Q: What does DFT-HSE06 give for hafnium on the copper site in stannite Cu2GeHgS4 (1 in every 8 substituted)?
A: The computed maximum bandgap in the neighbourhood of the Fermi energy is 0.663 eV and the computed energy gap between occupied and unoccupied states is 0.000 eV.
In the lab, undoped Cu2GeHgS4 (high-temperature orthorhombic, Pmn21) shows a band gap of 1.6 eV.

Q: What does DFT-PBEsol give for the (110) surface of tetragonal Co4NiPt4 in I4/mmm, tetragonal (t_film = 11.2 Å)?
A: The work function is 5.2 eV.

Task: estimate the DFT-HSE06 result for lead on the tantalum site (site 2 of 3) in trigonal C2TaZr in P3m1, trigonal (1 in every 9 substituted).
Answer: DOS near EF (about ±0.4 eV) 0.228 states/eV per atom

Task: estimate the DFT-r2SCAN result for lanthanum on the barium site in orthorhombic Ag3Ba2Sn5 in C222, orthorhombic (1 in every 6 substituted).
Answer: unit-cell edge length a 7.156 Å, b-axis length 7.312 Å, lattice constant c 10.90 Å, doped-site bond distance d_avg, averaged over the 17 nearest neighbours 3.758 Å and change in cell volume per atom -1.168 %

Q: What does DFT-HSE06 give for a neutral iridium-on-yttrium antisite in cubic CaIr4Y in F-43m, cubic (24 atoms/cell)?
A: The DOS near EF (about ±0.4 eV) is 0.500 states/eV per atom.

Q: What does DFT-HSE06 give for magnesium on the calcium site in cubic Au4Ca3Y in Im-3m, cubic (1 in every 12 substituted)?
A: The substitution energy is 0.5 eV.

Task: estimate the r2SCAN+SOC result for chlorine on the tellurium site in trigonal MoNbSe3Te in P-3m1, trigonal (1 in every 6 substituted).
Answer: DOS near EF (about ±0.4 eV) 0.384 states/eV per atom

Task: estimate the DFT-PBEsol result for hexagonal CoPd in P-6m2, hexagonal.
Answer: DOS near EF (about ±0.4 eV) 1.090 states/eV per atom, spin polarisation of the electronic states near the Fermi level -60.97 % and highest spin magnetic moment among all atomic sites 2.030 Bohr magnetons
As measured, CoPd (phase not stated) has an ordered moment of 1.97 μB (for Co, neutron diffraction).

Task: estimate the DFT (LDA) result for a slab model of the (010) surface of CdMgTe5Zn3 (approximately 9 Å thick, indexed in the unit cell of the ordered structure).
Answer: electron affinity 3.5 eV

Task: estimate the HSEsol result for the (010) surface of monoclinic GeS3Sc6Se2 in C2/m, monoclinic (t_film = 5.6 Å).
Answer: DOS near EF (about ±0.2 eV) 0.304 states/eV per atom

Task: estimate the DFT-HSE06 result for platinum on the silver site in cubic AgCa2In in Fm-3m, cubic (1 in every 8 substituted).
Answer: DOS near EF (about ±0.4 eV) 0.523 states/eV per atom

Task: estimate the DFT-HSE06 result for the (11-20) surface of rhombohedral Hg2MgTe4Zn in R3m, rhombohedral (t_film = 4.5 Å).
Answer: surface energy γ 0.2 J/m²

Q: What does PET-OMat-S (machine-learned potential) give for orthorhombic Hf2IrNZr in Cmcm, orthorhombic?
A: The K0 is 174 GPa.

Task: estimate the DFT-r2SCAN result for yttrium on the scandium site in monoclinic Ca2O6OsSc in P2_1/c, monoclinic (1 in every 4 substituted) (remark: not the ground state).
Answer: total magnetic moment per cell 12 Bohr magnetons

Q: What does DFT-r2SCAN give for Mn substituting for Bi (site 2 of 2) in Ba8Bi5Te in I-4 (1 in 10)?
A: The substitution energy is 3.2 eV.

Q: What does vdW-DF-C09 give for hexagonal Ge3Sc5 in P6_3/mcm, hexagonal?
A: The DOS near EF (about ±0.4 eV) is 0.671 states/eV per atom.

Task: estimate the DFT-HSE06 result for the (110) surface of cubic LaO6OsRa2 in Fm-3m, cubic (t_film = 6.1 Å) (remark: not the ground state).
Answer: electron affinity 2.3 eV

Task: estimate the DFT-PBEsol result for a slab model of the (001) surface of AsRhTe (≈12-Å-thick layer).
Answer: IP 4.8 eV

Q: What does DFT-r2SCAN give for zinc on the gallium site in monoclinic CuGaO8W2 in C2/c, monoclinic (1 in every 4 substituted)?
A: The substitution energy is 0.6 eV.

Task: estimate the DFT-PBEsol result for scandium on the zirconium site (site 1 of 2) in hexagonal MgSnZr6 in P-6m2, hexagonal (1 in every 18 substituted).
Answer: DOS near EF (about ±0.4 eV) 0.941 states/eV per atom

Task: estimate the LDA (VWN) result for hexagonal BaRh6SrZn4 in P6/mmm, hexagonal.
Answer: computed bandgap energy 0.0 eV

Q: What does r2SCAN+D3(BJ) give for monoclinic Al2GaTe3 in C2/m, monoclinic?
A: The unit-cell edge length a is 17.98 Å, the b-axis length is 4.084 Å and the lattice constant c is 10.67 Å.

Q: What does DFT-r2SCAN give for Ga3Al2As2Sb3 in I-4m2?
A: The unit-cell edge length a is 4.218 Å and the lattice constant c is 29.78 Å.

Task: estimate the DFT (LDA) result for the (10-10) surface of hexagonal AuCu2Mg3Y3 in P-62m, hexagonal (t_film = 19.2 Å).
Answer: DOS near EF (about ±0.2 eV) 0.925 states/eV per atom